First-principles data

optPBE-vdW run on Mg4ZrTi3O12 (space group P-1) (remark: doubtful: it includes the strain energy of another functional's geometry) finished: mixing enthalpy with respect to Pnma MgTiO3 and Pnma MgZrO3 = 9.290 meV/atom
optPBE-vdW run on Mg2ZrTiO6 (space group P2_1/c) (remark: doubtful: it includes the strain energy of another functional's geometry) finished: mixing enthalpy with respect to Pnma MgTiO3 and Pnma MgZrO3 = 12.86 meV/atom
DFT-LDA run on Mg4Zr3TiO12 (space group P-1) (remark: doubtful: it includes the strain energy of another functional's geometry) finished: mixing enthalpy with respect to Pnma MgTiO3 and Pnma MgZrO3 = 9.829 meV/atom